At the DFT-r2SCAN level, F on N's site with added H near the interface of Si3N4 on the polar faces of GaN (6.1 Å inside GaN from interface 1, Si3N4/GaN on the (0001) Ga face) (remark: one site in one model; not checked against measurements) shows a H dissociation energy to an interstitial site 4.9 Å into GaN, EF at EV of GaN (positive if bound) of -0.62 eV, a ΔEb (positive if bound) with respect to H_i 4.9 Å deep in the GaN, EF at midgap(GaN) of -0.36 eV and an energy to release H into an interstitial site 4.9 Å into GaN, Fermi level at the GaN conduction-band minimum of 1.31 eV.